PBE0 gives the Y2ScInN4 (100) surface (space group No. 139) (7.2 Å film) an electron affinity of 2.54 eV.

HSE06@PBE predicts that the GeSi2N4 (010) surface (space group No. 11) (5.9 Å film) has an electron affinity of 4.09 eV.

SevenNet-l3i5 (machine-learned potential) predicts that Sr2HfO4 (space group No. 55) has a formation energy from the elements of -3.16 eV atom⁻¹.

DFT (PBEsol) predicts that a neutral hafnium-site vacancy in Hf2ZrNbO8 (space group No. 38) (24-atom cell) has an average outward relaxation of the first-neighbor shell around the defect of 0.294 Å and a maximum host-atom displacement Δr_max of 1.026 Å.

rev-vdW-DF2 predicts that a nanosheet of VCrO2Cl2 (space group No. 25) (1 layer) (remark: doubtful) has an electron work function of 5.56 eV.

PET-OMat-S (machine-learned potential) gives a neutral Co vacancy in FeCo2Pt (space group Pmmm) (32-atom cell, from the pure elements) a ΔEf of 1.68 eV.

DFT-LDA gives the CaAl2PbSi (11-20) surface (space group No. 156) (6.5 Å film) (remark: doubtful: it includes the strain energy of another functional's geometry) an E_surf of 0.84 J/m².

DFT (PBEsol) gives rock-salt BaS a theoretical bandgap energy of 2.03 eV. When BaS (Fm-3m) is measured, the band gap is 3.8 eV (rock salt).